Calculated properties

Crystal & Symmetry & System & Functional & Result & experiment \\
\hline
SrCsBr3 & Pnma & - & HSE & calculated lowest direct bandgap 5.80 eV & - \\
MnBaPF & P4/nmm & gap: HSE06, wavelength: 248, thickness: 500 & r²SCAN with independent particles and HSE06's gap, at long wavelengths & long-wavelength refractive index (IPA) 2.56; Δn(ω→0) in the IPA 0.341 & - \\
In4C3(0001) slab & R-3m & - & r²SCAN & WF 3.08 eV & - \\
Ta2NaRbO6 & P4/mmm & - & HSE & calculated energy band gap 3.62 eV & - \\
P2Se5 & P21/c & - & r²SCAN+rVV10 & calculated density 4.05 g/cm3; energy relative to competing phases 25 meV atom⁻¹; cohesive energy 2.97 eV per atom & - \\
RhCaGe & P4/nmm & - & r²SCAN & ΔE_f -0.82 eV per atom & - \\
Ti2HfC3 & Immm & - & r²SCAN & calculated density 7.82 g/cm3; energy relative to competing phases 51 meV atom⁻¹; cohesive energy 7.40 eV per atom; electronic DOS g(E_F) 0.13 per eV per atom & - \\
double perovskite OsNiLa2O6(10-2) slab & - & - & r²SCAN & γ_surf 1.34 J/m^2 & - \\
Nb2Ca4O9 & P-3c1 & - & G0W0 with spin-orbit coupling & calculated energy band gap 6.37 eV & - \\
Sn4Ag(010) slab & Ccce & - & r²SCAN & γ_surf 0.33 J/m^2 & - \\
ZnHg2Te3 & Cc & - & r²SCAN+rVV10 & incompressibility 46 GPa & - \\
LiGeSbTe3 & Imm2 & - & r²SCAN & calculated density 5.75 g/cm3; energy relative to competing phases 51 meV atom⁻¹; cohesive energy 2.80 eV per atom; electronic DOS g(E_F) 0.03 per eV per atom & - \\
chalcopyrite ZnSiP2 & I-42d & (102) surface & r²SCAN & γ_surf 1.01 J/m^2 & - \\
tetradymite-type Sb2Te2Se & R-3m & - & r²SCAN+D4 & ΔE_f -0.19 eV per atom & - \\
NiAs-type BaO & - & - & r²SCAN, Reuss's bound at 300 K & Reuss bulk modulus K_R at 300 K (r2SCAN) 69.9 GPa & BaO (rock salt, Fm-3m): bulk modulus = 72 GPa (280 K, adiabatic, Hill average of single-crystal constants, ultrasonic pulse) \\
YAgCs2Br6 & Fm-3m & - & HSE & ΔE_f -1.77 eV per atom & - \\
Lu2LiTe3 & Immm & - & r²SCAN+rVV10 & calculated density 7.59 g/cm3; energy relative to competing phases 17 meV atom⁻¹; cohesive energy 4.43 eV per atom; electronic DOS g(E_F) 0.32 per eV per atom & - \\
Al2Ga2Mn3 & C2/m & - & r²SCAN & modulus of rigidity (G) 72 GPa; modulus of elasticity in tension 173 GPa & - \\
Ni7Fe5 & P4/mmm & - & r²SCAN & maximum on-site magnetic moment 3.14 μ_B; saturation magnetisation μ_0M_s 1.70 T; unsigned degree of spin polarisation at E_F 49 %; energetic preference for ferromagnetism over the lowest-lying alternative ordering 45 meV per magnetic atom & - \\
inverse Heusler RuMn2Si & - & - & r²SCAN & calculated energy band gap 0.00 eV & - \\
BeCdS2 & Pna2_1 & - & at 0 K, r²SCAN & maximum clamped Pockels coefficient r^S 1.77 pm/V; maximum clamped EO figure of merit n³r/ε_r (ε_r in the field direction) 2.44 pm/V; maximum clamped electro-optic figure of merit n³r 22.2 pm/V & - \\
V3Ta2Si(11-22) slab & P6_3/mmc & - & r²SCAN & γ_surf 2.69 J/m^2 & - \\
FeSbS & P21/c & - & derived from AMSET without the carriers' screening of phonons (r²SCAN's bands fitted to HSE06's, with spin-orbit coupling), and from the phonons' Boltzmann equation (r²SCAN+rVV10) & maximum n-type thermoelectric figure of merit at 600 K (κ_L scaled from 300 K) 0.31 & - \\
InIrY4 & F-43m & - & r²SCAN & ΔE_f -0.65 eV per atom & - \\